ligand-exchange intermediate for TaF5(g) + BCl3(g) → TaClF4(g) + BCl2F(g), singlet state, old and new bonds both present / PBE0-D3(BJ)//ωB97X-D3(BJ) (remark: not checked against measurements) / enthalpy at 298 K relative to the separated reactants -21.9 kJ/mol
product complex for the gas-phase silylation reaction HfCl4 + SiH2Cl2 → Hf(SiHCl2)Cl3 + HCl, total electron spin 0 / PW6B95-D3(BJ)//ωB97X-D3(BJ) (remark: not checked against measurements) / enthalpy at 298 K relative to the separated reactants 153.4 kJ/mol
RhF5···CH3F product complex formed by gas-phase abstraction from RhF6 by CH3, triplet spin state / PW6B95-D3(BJ)//ωB97X-D3(BJ) (remark: not checked against measurements) / enthalpy at 298 K relative to the separated reactants -383.6 kJ/mol
intermediate of the gas-phase silylation RuCp2 + SiH4 → Ru(SiH3)Cp + CpH, singlet, with only the breaking Ru–C and forming Ru–Si bonds present among the reacting bonds / r2SCAN-D4//ωB97X-D3(BJ) (remark: not checked against measurements) / enthalpy at 298 K relative to the separated reactants 84.8 kJ/mol